Simulation summary

With PET-OMAD-S (machine-learned potential), we obtain for K4InBr4Cl in No. 87 a Hill-averaged shear modulus GH of 7.31 GPa, a Young's modulus (Voigt–Reuss–Hill average) of 18.96 GPa, a C11 of 32.81 GPa, a C12 of 9.38 GPa, a C13 of 4.82 GPa and a C33 of 36.13 GPa. With r2SCAN, we obtain for intermetallic MnFe7Pt3Ni3 in No. 99 (remark: doubtful: the cell is unstable against strain in DFT) a Hill-averaged shear modulus GH of 80.58 GPa, a Young's modulus (Voigt–Reuss–Hill average) of 211.2 GPa, a C11 of 330.3 GPa, a C12 of 81.90 GPa, a C13 of 149.6 GPa and a C33 of 252.7 GPa.